DFT results

Within hybrid DFT (HSE06), indium incorporated on the tin sublattice adjacent to nitrogen incorporated on the oxygen sublattice in rutile stannic oxide [P42/mnm, No. 136] (charge +3, spin 1/2, about C1 symmetry, nucleus: Sn with 6 O at 2.02 to 2.24 Å, 3.1 Å from the atom with the most spin) (remark: the isotropic part lacks core polarization) is found to have an a_iso(¹¹⁹Sn) of -191 MHz and a ¹¹⁹Sn dipolar hyperfine coupling T (A∥ = a_iso + 2T) of -12.1 MHz.